Computed values

| Formula | Symmetry | Case | Functional | Remark | γ_surf [J/m2] |
|---|---|---|---|---|---|
| spinel zinc indate | Fd-3m, No. 227 | (310) face | r²SCAN | may be polar | 1.34 |
| CaZn₁₁ | I4₁/amd, No. 141 | (411) face | r²SCAN | - | 1.18 |
| Dy₂Ni₂Cd₃ | Cmmm, No. 65 | (131) face, without spin polarization | r²SCAN | - | 1.02 |
| Ni₁₂Pt₃Al | P4/mmm, No. 123 | (113) face | r²SCAN | - | 2.05 |
| RuNbO₄ | Cmmm, No. 65 | (021) face | r²SCAN | - | 1.18 |
| Bi2GeTe4 | R3m | (0001) surface | r2SCAN+rVV10 | - | 0.17 |
| Sc₄RhIn | F-43m, No. 216 | (100) face | PBEsol | - | 1.52 |
| Sc₅Rh | C2/m, No. 12 | (101) face | PBEsol | perhaps lowered by a distortion | 1.23 |
| ordered Hf₀.₅Ti₀.₅Ir₃ | P4/mmm, No. 123 | (113) face | r²SCAN | - | 2.92 |
| CaYCuAs2 | P63mc | (0001) surface | r²SCAN | - | 1.12 |
| Sn₃Te | P4/mmm, No. 123 | (210) face | r2SCAN+rVV10 | - | 0.53 |
| ordered Mg₀.₈Zn₀.₂Se | Cmc2₁, No. 36 | (100) face | r²SCAN | - | 0.47 |
| HfSb | Cmcm | (041) surface | r2SCAN+rVV10 | - | 1.32 |
| δ-tantalum nitride | Fm-3m, No. 225 | (110) face | r²SCAN | perhaps lowered by a distortion | 1.62 |
| Li2MgSi | P-43m | (321) surface | r²SCAN | perhaps lowered by a distortion | 0.84 |
| ordered CdSe₀.₈S₀.₂ | P3m1, No. 156 | (11-20) face | r2SCAN+rVV10 | - | 0.45 |
| monoclinic dysprosium oxide | C2/m, No. 12 | (20-1) face | r2SCAN+rVV10 | - | 1.15 |
| BaPbTeO₆ | P312, No. 149 | (11-22) face | r²SCAN | - | 0.79 |
| ordered Mg₀.₂₅Cd₀.₂₅Zn₀.₅Te | I-42m, No. 121 | (110) face | r2SCAN+rVV10 | - | 0.42 |
| PtZn₃ | I4/mmm, No. 139 | (213) face | r²SCAN | - | 1.29 |
| Ga₄GeBi₂Te | I-42m, No. 121 | (102) face | r2SCAN+rVV10 | - | 0.60 |
| LiSc₃Rh₄ | R-3m, No. 166 | (01-15) face | r²SCAN | - | 1.90 |
| ordered Bi₂Te₁.₅S₁.₅ | Cm, No. 8 | (100) face | r2SCAN+rVV10 | - | 0.15 |
| KCu3Te3 | R-3 | (11-26) surface | r²SCAN | - | 0.25 |